First-principles data

NiAl (space group Pm-3m), adsorbed atomic H on the (110) surface, unreconstructed, with the step along [1-11], on the vicinal (5 4 -1) surface with terraces 10.5 Å wide, one H per 9.9 Å of step
functional: RPBE on rescaled PBEsol geometries
remark: the same calculation in r2SCAN+rVV10 missed its lab check
step-edge binding energy Eb (most favourable terrace site to most favourable step site, positive for attraction to the step): 0.13 eV
ΔE_step per unit step length (H, terrace → step): -12 meV/Å
dilute-limit Boltzmann estimate of log10(best step site occupancy/best terrace site occupancy) at 25 °C: 2.1
dilute-limit Boltzmann estimate of log10(best step site occupancy/best terrace site occupancy) at 200 °C: 1.3
dilute-limit Boltzmann estimate of log10(best step site occupancy/best terrace site occupancy) at 400 °C: 0.9